Computed values

crystal  symmetry  case  functional  computed bandgap [eV]
La$_{2}$AgAuSi$_{2}$  No. 12  -  HISS  0.00
Ba$_{2}$La$_{2}$CoTe$_{2}$O$_{12}$  No. 148  -  B3PW91  4.30
LiZrPtGa  No. 216  -  HSE12  1.95
AuAlClBr$_{3}$  No. 1  -  HSE06+D3  3.90
YHf$_{2}$Rh$_{3}$  No. 123  (101) surface, film thickness 9.2 Å  HISS  0.00
CoPtGe$_{4}$  No. 166  (11-20) surface, film thickness 4.1 Å  r2SCAN+rVV10  0.00
Ag4Au4Al  Cm  -  DFT-LDA  0.00
ordered In$_{0.625}$Ga$_{0.375}$Te$_{0.25}$Se$_{0.5}$S$_{0.25}$  No. 6  -  evGW0@r2SCAN  1.67
Rb$_{2}$CaZn$_{2}$Se$_{4}$  No. 12  (010) surface, film thickness 6.2 Å  HISS  1.60
Zr$_{2}$TaVGe$_{2}$  No. 71  -  r2SCAN meta-GGA  0.00
ordered PtTe$_{0.875}$Se$_{0.125}$  No. 160  -  r2SCAN+D3(BJ)  0.00
ordered MgS$_{0.2}$Te$_{0.6}$Se$_{0.2}$  No. 8  -  evGW0@r2SCAN  3.49
Ca$_{5}$As$_{4}$P$_{4}$  No. 12  -  r2SCAN-L  1.21
Ni8P  I4/mmm  (110) surface, 10.3 Å film  HSE06 hybrid DFT  0.00
Al$_{2}$SiSe  No. 122  -  r2SCAN-L  1.41
CaScCu$_{2}$Ge$_{2}$  No. 164  (11-20) surface, film thickness 8.4 Å  HSE03  0.00